- amorphous In-Ga-Zn-O (In:Ga:Zn = 3:1:1), O atom (bonded to 1 In, 1 Ga and 1 Zn; 3.90 Å from the defect) at interstitial H (charge -1; as a hydroxyl; nearest metals Zn at 2.5 Å, Ga at 2.7 Å, In at 2.7 Å, Zn at 2.7 Å and In at 2.9 Å): HSE06 on r2SCAN geometries (remark: such values missed their lab check; a learned potential made the glass; it may ionize in a larger cell; metals trap two of the electrons, and in HSE06 such forms are almost never as stable as charge +1) oxygen-17 quadrupolar coupling C_Q 4.76 MHz
- the reaction Ru(hfac)2(CO)2* → Ru(hfac)2(CO)* + CO* on Ru(0001) precovered with 12.6 Si per nm², 1.59 nm² cell, hfac: hexafluoroacetylacetonate: harmonic transition-state theory on optB88-vdW//rev-vdW-DF2 (remark: the same calculation in rev-vdW-DF2 missed its lab check on clean surfaces' barriers; an adsorbed state may be short-lived; the layer has a lower arrangement that the search missed; the surface itself rearranges; the search may have missed a lower arrangement of the layer; may be too fast, as any rise to the separated fragments isn't counted) log10 of the rate constant of the forward reaction in s⁻¹ at 200 °C 1.8, log10 of the rate constant of the forward reaction in s⁻¹ at 300 °C 3.7, log10 of the rate constant of the forward reaction in s⁻¹ at 400 °C 5.0
- Br-covered W(110) at a coverage of 4.7 Br atoms/nm², starting from the clean surface, surface unit cell of 0.85 nm²: RPBE//r2SCAN+rVV10 (remark: r2SCAN+rVV10 missed its lab check on level shifts) electron work function 4.07 eV, ΔΦ relative to the unmodified surface -0.57 eV
- Ni2Al3 [P-3m1], P bound to the Al vacancy, lowest-energy Al site, P coordinated by 5 Ni and 6 Al, vacancy formation energy included, P from PH3 releasing H2, Al referenced to the pure element: RPBE on rescaled r2SCAN geometries (remark: not checked against measurements) dissolution energy neglecting zero-point vibrations 0.69 eV, impurity solution energy after r2SCAN zero-point correction 0.51 eV
- a-SnO2:H_i: HSE06 (relaxed in HSE06) (remark: a learned potential made the glass; not checked against measurements; only 6 of 18 sites gave a value; in r2SCAN it would probably ionise first at some sites) standard deviation of the minimum single-jump activation energy across sites (H hopping among metals, charge -1) 0.73 eV
- TaN [P-62m], C hopping between interstitial positions, stable site: C on an N site with the N kicked out, topmost saddle of the 3D hopping network, C next to 1 N: r²SCAN vibrational quantum of C for the lower of two modes orthogonal to the reaction coordinate (rigid host) 100 meV, ħω of C (stiffer of two modes perpendicular to the path, fixed host) 121 meV
- amorphous gallium zinc oxide with an atomic Ga:Zn ratio of 5:1, O atom (bonded to 3 Ga; 3.22 Å from the defect) at an O vacancy (charge +2; the missing O was bonded to 3 Ga; nearest metals Ga at 2.0 Å, Ga at 2.1 Å, Ga at 2.7 Å, Ga at 2.9 Å and Ga at 3.3 Å): HSE06 on r2SCAN geometries (remark: such values missed their lab check; a learned potential made the glass; includes a lasting rearrangement of the glass) oxygen-17 quadrupolar coupling C_Q 5.90 MHz
- reaction Rh(EtCp)(chd)* → Rh(chd)* + (EtCp)* on Rh(111) precovered with 1.3 (EtCp) per nm², 1.57 nm² cell, chd: 1,3-cyclohexadiene: harmonic transition-state theory on rev-vdW-DF2 (remark: this method missed its lab check on clean surfaces' barriers; the path may rise further; only an estimate, as no saddle converged; may be too fast, as any rise to the separated fragments isn't counted) log10 of the rate constant of the forward reaction in s⁻¹ at 200 °C 7.4, log10 of the rate constant of the forward reaction in s⁻¹ at 300 °C 8.2, log10 of the rate constant of the forward reaction in s⁻¹ at 400 °C 8.8